Simulation summary

crystal	symmetry	system	method	electron work function [eV]
Sc2Mn3Co(001) surface	Cmcm, No. 63	-	DFT (r2SCAN)	3.0
rutile NbO2(110) surface	-	-	DFT (r2SCAN)	3.9
TiCuSi(013) surface	Pnma, No. 62	-	DFT (r2SCAN)	4.3
Ti3Sb2S8(0001) surface	R-3m, No. 166	-	r2SCAN+rVV10	3.8
NbNiGe(112) surface	Pnma, No. 62	no spin	DFT (r2SCAN)	4.7
CrAs(10-11) surface	P63/mmc, No. 194	-	DFT (r2SCAN)	4.3
Hf2Ni9Ge(113) surface	P4/mmm, No. 123	no spin	DFT (r2SCAN)	4.7
AuAs3(110) surface	I-42d, No. 122	-	r2SCAN+rVV10	5.1
TaNiB	Cmcm	(150) surface, no spin	DFT (r2SCAN)	4.7
CuOsO3(11-20) surface	R-3c, No. 167	-	DFT (r2SCAN)	5.4
Pt3Ge2(130) surface	Cmcm, No. 63	-	DFT (r2SCAN)	5.0
TmFePd6	P4/mmm	(113) surface	DFT (r2SCAN)	4.4
NiTi6N7(010) surface	C2/m, No. 12	-	DFT (r2SCAN)	3.2
ZrTaCo2(10-2) surface	P21/m, No. 11	no spin	DFT (PBEsol)	4.2
L12 Fe3Ga(110) surface	-	-	DFT (r2SCAN)	4.1
PdPt7	Fm-3m	(110) surface	DFT (r2SCAN)	5.3